Crystal, Symmetry, System, Method, Remark, Result
gaseous FeF⁺, -, "quintet, cation of: iron monofluoride", ωB97X-D3(BJ), -, net Hirshfeld charge on the Fe atom 1.18 e; net Hirshfeld charge on the F atom -0.18 e; Hirshfeld atomic spin population of iron 3.73; Hirshfeld atomic spin population of fluorine 0.27
gas-phase dissociative ionization e⁻ + SiCl3(OPh) → SiCl3 + OPh⁺ + 2 e⁻, -, -, B2GP-PLYP-D3(BJ)//ωB97X-D3(BJ), not checked against measurements, thermodynamic threshold energy at 0 K 12.77 eV
MoSi2, I4/mmm, "C11b structure, in tension along [001], other stresses relaxed", r2SCAN, past the first instability in r2SCAN, shortest interatomic distance d(Mo–Si) at the highest stress for pairs that were neighbours before straining 2.62 Å; longest Mo-Si distance at maximum stress among pairs that are neighbours in the undeformed lattice 3.18 Å; shortest Si–Si bond length at peak stress among bonds present in the unstrained crystal 2.82 Å; largest separation of initially neighboring silicon atoms at the highest stress reached 2.83 Å
a-InGaZnO4 at a low density of 5.24 g/cm³, -, "O atom (bonded to 3 Ga; 3.61 Å from the defect) at interstitial H (charge -1; as a hydroxyl; nearest metals In at 2.6 Å, Zn at 2.6 Å, Ga at 3.0 Å, Ga at 3.0 Å and Ga at 3.1 Å)", LAK on r²SCAN geometries, "such values missed their lab check; a learned potential made the glass; metals trap two of the electrons, and in HSE06 such forms are almost never as stable as charge +1", ¹⁷O C_Q 5.61 MHz